First-principles data

compound & symmetry & case & functional & result \\
\hline
monoclinic La$_{2}$AlCrO$_{6}$ & P2$_{1}$/c & - & DFT (r2SCAN) & volume 11.3 Å³/atom \\
trigonal HfZr$_{2}$Se$_{6}$ & P-3m1 & - & DFT (r2SCAN) & electronic permittivity by r2SCAN 10.25 \\
tetragonal Li$_{2}$NiOF$_{2}$ & P4/nmm & - & r2SCAN+rVV10 & bulk modulus 118 GPa \\
cubic Ba$_{6}$Ga$_{7}$O$_{16}$ & I-43d & (110) surface plane & DFT (r2SCAN) & surface energy 0.69 J/m2 \\
rhombohedral BaHf(BO$_{3}$)$_{2}$ & R-3c & - & a fit to the RPA's screening (on r2SCAN's bands) & inverse range of the screening 1.40 Å⁻¹ \\
tetragonal ThCu$_{2}$Zn$_{9}$ & I4$_{1}$/amd & - & DFT (r2SCAN) & shear modulus 73 GPa; Young's modulus 180 GPa \\
trigonal LiMgPd$_{2}$Al$_{2}$ & P-3m1 & - & DFT (r2SCAN) & energy of the cheapest swap of two unlike atoms 0.13 eV \\
tetragonal AgMgGaSe$_{3}$ & I-42d & - & hybrid DFT (HSE06) & computed least direct gap 2.01 eV \\
hexagonal Hf$_{2}$TiN$_{2}$ & P6$_{3}$mc & - & DFT (r2SCAN) & volume 12.9 Å³/atom \\
orthorhombic V$_{3}$Si$_{2}$O$_{8}$ & Cmce & - & r2SCAN+rVV10 & volume 9.9 Å³/atom \\
monoclinic AuI$_{3}$ & P2$_{1}$/c & - & r2SCAN+rVV10 & magnetic moment 0.00 μB/atom \\
orthorhombic Zr$_{3}$CoGa$_{3}$ & Cmcm & - & DFT (r2SCAN) & shear modulus 71 GPa; Young's modulus 178 GPa \\